Q: What does r2SCAN, against HSE06's band edges give for As on S's site in MgBe2S3 (Cc)?
A: The donor ionization energy is 2.86 eV, the acceptor transition level relative to the valence band maximum is 2.00 eV and the energy separation between the deepest defect level and the nearest band edge is 2.00 eV.

Q: What does r2SCAN+rVV10 give for Mg(IO3)2 (P3)?
A: The net magnetic moment μ is 0.0 Bohr magnetons per atom.

Task: estimate the LDA result for Ge4 Hf3 Ni4 (Immm).
Answer: atomic volume 14 Å3/atom

Task: estimate the LDA result for P2 Pd2 Y1 (I4/mmm).
Answer: shear modulus 62 GPa and Young's modulus (Y) 165 GPa

Q: What does r2SCAN+rVV10 give for the (21-30) surface of Cs6K7 (P63/mmc)?
A: The electron work function is 2.1 eV.

Q: What does RPBE give for D019 WCo3 (0001)?
A: The energy of adsorption of COOH (GGA-RPBE) is -1.18 eV, the energy of adsorption of HCOO (GGA-RPBE) is -1.48 eV and the E_ads(COOH) − E_ads(HCOO) (RPBE) is 0.299 eV.

Q: What does r2SCAN give for Hg5In2S8 (I-4m2)?
A: The volumetric mass density is 6.36 g cm⁻³, the energy relative to competing phases is 40 meV per atom and the cohesive energy is 2.44 eV atom⁻¹.

Q: What does r2SCAN+rVV10 give for Hg1 Tl6 (R-3)?
A: The E_f is 0.0 eV atom⁻¹.